Simulation summary

amorphous GaZnO_x (Ga/Zn = 1/5), O atom (bonded to 1 Ga and 3 Zn; 2.79 Å from the defect) at an O vacancy (charge +2; the missing O was bonded to 2 Ga and 1 Zn; nearest metals Zn at 2.3 Å, Ga at 2.9 Å, Ga at 2.9 Å, Zn at 3.0 Å and Zn at 3.2 Å) by HSE06 on r2SCAN geometries (remark: such values missed their lab check; a learned potential made the glass; includes a lasting rearrangement of the glass) -> quadrupole coupling C_Q of ¹⁷O 2.57 MHz
amorphous In-Ga oxide (In:Ga = 1:2), O atom (bonded to 2 In and 1 Ga; 3.19 Å from the defect) at an O vacancy (charge 0; the missing O was bonded to 3 In and 1 Ga; nearest metals In at 1.7 Å, Ga at 2.1 Å, In at 2.3 Å, In at 2.4 Å and Ga at 3.0 Å) by HSE06 on r2SCAN geometries (remark: such values missed their lab check; a learned potential made the glass) -> quadrupole coupling C_Q of ¹⁷O 4.73 MHz
amorphous In-Ga-Zn oxide (In:Ga:Zn = 1:3:6), O atom (bonded to 3 Zn; 2.77 Å from the defect) at an O vacancy holding one H (charge -1; as H on metal; the missing O was bonded to 4 Zn; nearest metals Zn at 1.6 Å, Zn at 1.8 Å, Zn at 1.8 Å, Zn at 2.3 Å and Zn at 3.1 Å) by r²SCAN (remark: such values missed their lab check; a learned potential made the glass; metals trap two of the electrons, and in HSE06 such forms are almost never as stable as charge +1) -> quadrupole coupling C_Q of ¹⁷O 2.78 MHz, field-gradient asymmetry η 0.70
amorphous InZnO_x (In/Zn = 1/2), O atom (bonded to 1 In and 3 Zn at 1.94 to 2.07 Å), defect-free, quenched sample 6 by LAK on r2SCAN geometries (remark: such values missed their lab check; a learned potential made the glass) -> quadrupole coupling C_Q of ¹⁷O -2.49 MHz
amorphous InZnO_x (In/Zn = 1/5), O atom (bonded to 1 In and 3 Zn; 2.93 Å from the defect) at an O vacancy (charge 0; the missing O was bonded to 2 In and 2 Zn; nearest metals Zn at 1.7 Å, In at 1.9 Å, In at 2.3 Å, Zn at 2.3 Å and Zn at 2.9 Å) by HSE06 on r2SCAN geometries (remark: such values missed their lab check; a learned potential made the glass; it may ionize in a larger cell) -> quadrupole coupling C_Q of ¹⁷O -1.92 MHz
amorphous GaZnO_x (Ga/Zn = 5/1), O atom (of a hydroxyl; neighbours Ga at 1.92 Å (which has 5 O), Ga at 1.95 Å (4 O); H at 0.989 Å; 0.99 Å from the defect) at interstitial H (charge +1; as a hydroxyl; nearest metals Ga at 2.4 Å, Ga at 2.4 Å, Ga at 2.4 Å, Ga at 2.5 Å and Ga at 2.9 Å) by LAK on r2SCAN geometries (remark: such values missed their lab check; a learned potential made the glass) -> quadrupole coupling C_Q of ¹⁷O 5.56 MHz, field-gradient asymmetry η 0.82
non-crystalline In–Ga–Zn oxide with [In]:[Ga]:[Zn] = 4:1:1, O atom (bonded to 3 In and 1 Ga; 2.98 Å from the defect) at interstitial H (charge -1; as a hydroxyl; nearest metals In at 2.5 Å, In at 2.5 Å, Zn at 2.5 Å, In at 2.8 Å and In at 3.0 Å) by HSE06 on r2SCAN geometries (remark: such values missed their lab check; a learned potential made the glass; metals trap two of the electrons, and in HSE06 such forms are almost never as stable as charge +1; includes a lasting rearrangement of the glass) -> quadrupole coupling C_Q of ¹⁷O -2.36 MHz
non-crystalline In–Ga–Zn oxide with [In]:[Ga]:[Zn] = 2:1:3, O atom (bonded to 4 In and 1 Zn; to 3 In and 1 Zn without the defect; 3.55 Å from the defect) at an O vacancy (charge +2; the missing O was bonded to 2 In and 2 Zn; nearest metals In at 2.3 Å, In at 2.6 Å, Zn at 2.7 Å, Zn at 3.0 Å and Zn at 3.1 Å) by LAK on r2SCAN geometries (remark: such values missed their lab check; a learned potential made the glass) -> quadrupole coupling C_Q of ¹⁷O 1.60 MHz